## clean AlN(10-10) surface, ordered monolayer of the carboxylic acid C13H23F3O2 (R-COOH → RCOO* + H*, R = 12,12,12-trifluorododecyl, H* on a surface anion)
optB88-vdW on rev-vdW-DF2 geometries results
remark: this kind of calculation missed its lab check
surface density that minimises the energy per adsorbed molecule (2.59, 3.24 and 4.32 compared): 3.24 molecules/nm²

## adsorbate-free wurtzite-structure ZnO(10-10), ordered monolayer of the phosphonic acid C6H7O3P (R-PO(OH)2 → RPO3H* + H*, R = phenyl, H* on a surface anion)
rev-vdW-DF2 results
remark: this kind of calculation missed its lab check; at one density or more, protons moved, so the layer isn't quite the equation's product
surface density that minimises the energy per adsorbed molecule (2.39, 2.98 and 3.98 compared): 2.39 molecules/nm²

## pristine (110) surface of rutile SnO2, ordered monolayer of the alcohol C4H10O (R-OH → RO* + H*, R = butyl, H* on a surface anion)
BEEF-vdW on rev-vdW-DF2 geometries results
remark: this kind of calculation missed its lab check; sensitive to the slab's thickness; at one density or more, protons moved, so the layer isn't quite the equation's product
surface density that minimises the energy per adsorbed molecule (2.33, 3.11 and 4.66 compared): 2.33 molecules/nm²

## pristine (110) surface of rutile TiO2, ordered monolayer of the carboxylic acid C12H24O2 (R-COOH → RCOO* + H*, R = undecyl, H* on a surface anion)
r2SCAN+rVV10 on rev-vdW-DF2 geometries results
remark: this kind of calculation missed its lab check; sensitive to the slab's thickness; at one density or more, not every molecule is bonded to the surface; at one density or more, protons moved, so the layer isn't quite the equation's product
surface density that minimises the energy per adsorbed molecule (2.61, 3.49 and 5.23 compared): 2.61 molecules/nm²

## bare Cu(100), ordered monolayer of the phosphonic acid C2H7O3P (R-PO(OH)2 → RPO3H* + ½ H2, R = ethyl)
optB88-vdW on rev-vdW-DF2 geometries results
remark: this kind of calculation missed its lab check; at one density or more, a proton has passed between the heads, so the equation gives their average form
surface density that minimises the energy per adsorbed molecule (3.94, 4.51 and 5.26 compared): 4.51 molecules/nm²

## clean Al(111) single-crystal surface, ordered monolayer of the sulfonic acid C10H5F17O3S (R-SO3H → RSO3* + ½ H2, R = 1H,1H,2H,2H-perfluorodecyl)
optB88-vdW on rev-vdW-DF2 geometries results
remark: this kind of calculation missed its lab check
surface density that minimises the energy per adsorbed molecule (2.42, 2.9 and 3.63 compared): 3.63 molecules/nm²

## bare MgO(100), ordered monolayer of the amine C18H39N (R-NH2 → RNH2*, R = octadecyl)
r2SCAN+rVV10 on rev-vdW-DF2 geometries results
remark: this kind of calculation missed its lab check
surface density that minimises the energy per adsorbed molecule (3.25, 3.79 and 4.55 compared): 4.55 molecules/nm²

## clean Au(111) single-crystal surface, ordered monolayer of the carboxylic acid C7HF5O2 (R-COOH → RCOO* + ½ H2, R = pentafluorophenyl)
rev-vdW-DF2 results
remark: this kind of calculation missed its lab check; without the herringbone reconstruction
surface density that minimises the energy per adsorbed molecule (2.75, 3.43 and 3.92 compared): 3.92 molecules/nm²